r2SCAN gives an O atom (bonded to 1 In, 1 Ga and 1 Zn; 2.73 Å from the defect) at an O vacancy holding one H (charge +1; as H on metal; the missing O was bonded to 1 Ga and 2 Zn; nearest metals Ga at 1.8 Å, Zn at 1.9 Å, Zn at 2.3 Å, Zn at 2.6 Å and Ga at 3.3 Å) in amorphous In-Ga-Zn oxide (In:Ga:Zn = 1:3:6) (remark: such values missed their lab check; a learned potential made the glass) a C_Q (e²qQ/h) of ¹⁷O of 4.35 MHz and an EFG tensor asymmetry of 0.50.

LAK on r2SCAN geometries gives an O atom (of a hydroxyl; neighbours Ga at 1.81 Å (which has 4 O), In at 2.09 Å (5 O); H at 1.025 Å; 1.02 Å from the defect) at an O vacancy holding two H (charge +2; as one H on metal and a hydroxyl; the missing O was bonded to 1 Ga and 3 Zn; nearest metals Zn at 1.8 Å, Zn at 1.9 Å, Zn at 2.1 Å, Ga at 2.4 Å and In at 3.4 Å) in amorphous In-Ga-Zn oxide (In:Ga:Zn = 1:2:1) (remark: such values missed their lab check; a learned potential made the glass) a C_Q (e²qQ/h) of ¹⁷O of 5.78 MHz and an EFG tensor asymmetry of 0.26.

r2SCAN predicts that an O atom (bonded to 1 In and 2 Zn; to 1 In and 3 Zn without the defect; 3.91 Å from the defect) at interstitial H (charge +1; as a hydroxyl; nearest metals Zn at 2.4 Å, Zn at 2.4 Å, In at 2.7 Å, In at 2.7 Å and In at 2.7 Å) in amorphous InGaZnO4 of low density (5.24 g/cm³) (remark: such values missed their lab check; a learned potential made the glass) has a C_Q (e²qQ/h) of ¹⁷O of 4.18 MHz and an EFG tensor asymmetry of 0.19.

LAK on r2SCAN geometries predicts that an O atom (bonded to 3 In; 2.43 Å from the defect) at interstitial H (charge +1; as a hydroxyl; nearest metals In at 2.6 Å, In at 2.7 Å, In at 2.7 Å, Ga at 2.9 Å and In at 3.0 Å) in amorphous InGaZnO_x (In/Ga/Zn molar ratio 10/1/1) (remark: such values missed their lab check; a learned potential made the glass) has a C_Q (e²qQ/h) of ¹⁷O of 5.11 MHz.